Simulation summary

| Formula | Space group | Case | Functional | Remark | Result | measured |
|---|---|---|---|---|---|---|
| WGeSiO6 | P2 | - | PET-OMat-S (machine-learned potential) | - | lowest zone-center optical phonon frequency (negative if imaginary) 38.39 1/cm | - |
| Si2CGe | Cm | - | PBE | - | near-Fermi-level density of states (DOS, window half-width ≈ 0.4 eV) 0.182 states/eV per atom | - |
| rutile magnesium fluoride | P42/mnm | uniaxial strain ∥ [110]: +1.6% | GW (G0W0@PBE) | - | theoretical minimum vertical band gap 11.05 eV | unstrained MgF2 (P42/mnm): band gap 12.0 eV |
| VHf2N3 | P-3m1 | (11-20)-plane biaxial strain: +2.4% | MACE-MPA-0 (machine-learned potential) | - | ΔE vs. the undeformed cell 15.89 meV atom⁻¹; average in-plane normal stress (+ tensile, − compressive) 9.486 GPa | - |
| GaAlO3 | Cm | - | PBE | - | mean atomic volume 10.3 A^3/atom | - |
| MoTaGeSi3 | Amm2 | (001)-plane biaxial strain: -0.75% | PBE | - | near-Fermi-level density of states (DOS, window half-width ≈ 0.2 eV) 0.265 states/eV per atom | - |
| ordered Nb0.5Ta0.5MoS4 | P-6m2 | at p = 4 GPa | PBE+D3(BJ) | doubtful | near-Fermi-level density of states (DOS, window half-width ≈ 0.4 eV) 0.348 states/eV per atom | - |
| FePtPdNi | Pmm2 | +1.2% biaxial strain in the (001) plane | MACE-MPA-0 (machine-learned potential) | - | ΔE vs. the undeformed cell 3.002 meV atom⁻¹; average in-plane normal stress (+ tensile, − compressive) 2.832 GPa | - |
| SbNbC2 | R3m | - | PBE+D3(BJ) | doubtful: the cell is unstable against strain in DFT | elastic tensor component C11 206.7 GPa; elastic tensor component C12 80.13 GPa; elastic tensor component C13 6.76 GPa; elastic tensor component C33 45.76 GPa; elastic tensor component C44 -14.30 GPa | - |
| AlAgKF5 | Pmmm | strained +1.12% in shear between [001] and [100] | rSCAN | - | theoretical minimum vertical band gap 3.817 eV | - |
| SnTiSr2O6 | I4/m | +1.6% [001] uniaxial strain, lateral dimensions fixed | CHGNet 0.3.0+D3(BJ) (machine-learned potential) | - | ΔE vs. the undeformed cell 2.695 meV atom⁻¹; σ (uniaxial, tension positive) 4.119 GPa | - |
| NbInP2Cl2 | P2/m | in the unit cell of InNbP2Br2 | PBE+D3(BJ) | doubtful | near-Fermi-level density of states (DOS, window half-width ≈ 0.2 eV) 0.467 states/eV per atom | - |
| InPd6Fe | P4/mmm | - | LDA | - | near-Fermi-level density of states (DOS, window half-width ≈ 0.2 eV) 0.805 states/eV per atom; spin polarisation near the Fermi level -16.60 %; maximum spin magnetic moment on a single atom 3.181 Bohr magnetons | - |
| Zr3CN | R-3 | -1.6% uniaxial strain along [0001] | r2SCAN | - | mean atomic volume 14.8 A^3/atom | - |
| NbZr2Hf4N7 | C2/m | - | MACE-MPA-0 (machine-learned potential) | without LO-TO splitting | top zone-centre optical mode 508 1/cm | - |
| hexagonal GST124 | - | - | r2SCAN+rVV10 | - | mean atomic volume 31.2 A^3/atom | - |
| CuLiI2 | Pmn21 | - | PBEsol | - | static εr 6.0 | - |
| MoSeTe | - | 2D sheet, -0.75% in-plane uniaxial strain perpendicular to the shortest lattice vector | HSE06@PBE | doubtful | electron affinity 3.79 eV | - |
| zincblende indium arsenide | - | +1.5% [111] uniaxial strain, lateral dimensions fixed | HSE06 | - | theoretical minimum vertical band gap 0.272 eV | unstrained InAs (sphalerite, F-43m): band gap 0.36 eV (at Γ) |
| Al4Co | I4/m | uniaxial strain ∥ [001]: +0.8% | PBEsol | - | mean atomic volume 13.9 A^3/atom | - |
| Sn3HfS8 | - | 2D sheet | WC | - | electron affinity 6.00 eV | - |
| SiGe | P-6m2 | -0.8% uniaxial strain along [11-20] | r2SCAN | - | theoretical minimum vertical band gap 0.469 eV | - |
| SnTiZn2O6 | R3 | - | PBE | - | conduction-band effective mass 0.38 m_e | - |
| ordered Hf0.375Zr0.625N | P-6m2 | P-6m2 ordering, 12% unlike pairs | LDA | - | formation enthalpy -2.15 eV/atom | - |
| Zr2HfS6 | P-3m1 | (0001)-plane biaxial strain: -4.5% | rev-vdW-DF2 | - | ΔE vs. the undeformed cell 30.13 meV atom⁻¹; average in-plane normal stress (+ tensile, − compressive) -2.287 GPa | - |
| Cu3CSe | Pmmm | - | PBE+D3(BJ) | - | near-Fermi-level density of states (DOS, window half-width ≈ 0.2 eV) 0.729 states/eV per atom | - |
| tantalum pentoxide | Pmm2 | strained +1.5% in shear between [001] and [100] | PBE | - | conduction-band effective mass 0.58 m_e | - |
| CsMnFeF6 | Imma | - | PBE+U | - | maximum spin magnetic moment on a single atom 4.650 Bohr magnetons | - |
| Ta2Hf3Se8Te2 | P3m1 | - | PBE | - | near-Fermi-level density of states (DOS, window half-width ≈ 0.4 eV) 0.370 states/eV per atom | - |
| Al3As2Sb | I-4m2 | (001)-plane biaxial strain: -1% | PBE | - | lowest zone-center optical phonon frequency (negative if imaginary) 70.09 1/cm | - |
| ordered Hf0.5Zr0.5VS4 | P2/m | strained +2.25% in shear between [010] and [100] | TPSS | - | magnetic moment per atom 0.17 μB/atom | - |
| VTi2CN2 | P-3m1 | uniaxial strain ∥ [0001]: -1.6% | PET-MAD-S 1.6 (machine-learned potential) | - | ΔE vs. the undeformed cell 2.581 meV atom⁻¹; σ (uniaxial, tension positive) -5.485 GPa | - |